Computed values

We ran HISS on the P_Si-V_Si complex in 4H-silicon carbide (hk configuration on the Si sublattice, M = 3 μB (q = 0) and 2 μB (q = -1), metastable geometry in the -1 charge state) (remark: the spin is unsure; such barriers missed their lab check, and real ones can be far lower) and found that its Marcus barrier height for hole trapping at the defect with charge -1 is 2.23 eV.